SnSiC2 (P3m1) (P3m1 order with 38% unlike pairs) was studied in DFT-PBEsol, where its ρ equals 5.434 g/cm3, its average nearest-neighbour interatomic distance equals 1.962 Å, its lattice parameter a equals 3.321 Å and its length of lattice vector c equals 21.86 Å.
Within PET-OMat-S (machine-learned potential), BaSb₂ (C2/m, No. 12) is found to have a formation energy of -0.7 eV atom⁻¹.